| Crystal | Symmetry | Theory | Result |
|---|---|---|---|
| Y2Pd9Ag | P4/mmm | r²SCAN | interband part of Im ε(ω) at a photon energy of 0.5 eV 55; interband part of Im ε(ω) at a photon energy of 0.75 eV 30; interband part of Im ε(ω) at a photon energy of 1 eV 25; interband part of Im ε(ω) at a photon energy of 1.25 eV 20; interband part of Im ε(ω) at a photon energy of 1.5 eV 19; interband part of Im ε(ω) at a photon energy of 2 eV 16 |
| YCoSi3 | I4mm | r²SCAN | interband part of Im ε(ω) at a photon energy of 0.5 eV 39; interband part of Im ε(ω) at a photon energy of 0.75 eV 33; interband part of Im ε(ω) at a photon energy of 1 eV 23; interband part of Im ε(ω) at a photon energy of 1.25 eV 27; interband part of Im ε(ω) at a photon energy of 1.5 eV 35; interband part of Im ε(ω) at a photon energy of 2 eV 27 |
| PrPtSn | No. 62 | r²SCAN | interband part of Im ε(ω) at a photon energy of 3 eV 10; interband part of Im ε(ω) at a photon energy of 5 eV 9.3 |
| Y2Ir4GaSn3 | No. 115 | r²SCAN | interband part of Im ε(ω) at a photon energy of 3 eV 12; interband part of Im ε(ω) at a photon energy of 5 eV 8.1 |
| TmRu2Si2 | No. 139 | r²SCAN | interband part of Im ε(ω) at a photon energy of 3 eV 9.9; interband part of Im ε(ω) at a photon energy of 5 eV 8.6 |
| Ca2Pd4AgSn3 | P-4m2 | r²SCAN | interband part of Im ε(ω) at a photon energy of 0.5 eV 73; interband part of Im ε(ω) at a photon energy of 0.75 eV 47; interband part of Im ε(ω) at a photon energy of 1 eV 27; interband part of Im ε(ω) at a photon energy of 1.25 eV 26; interband part of Im ε(ω) at a photon energy of 1.5 eV 14; interband part of Im ε(ω) at a photon energy of 2 eV 8.3 |
| Ba2Ag4InGa3 | P-4m2 | r²SCAN | interband part of Im ε(ω) at a photon energy of 3 eV 5.0; interband part of Im ε(ω) at a photon energy of 5 eV 5.0 |
| Zr2Ir | No. 140 | r²SCAN | interband part of Im ε(ω) at a photon energy of 0.5 eV 68; interband part of Im ε(ω) at a photon energy of 0.75 eV 71; interband part of Im ε(ω) at a photon energy of 1 eV 51; interband part of Im ε(ω) at a photon energy of 1.25 eV 32; interband part of Im ε(ω) at a photon energy of 1.5 eV 22; interband part of Im ε(ω) at a photon energy of 2 eV 22 |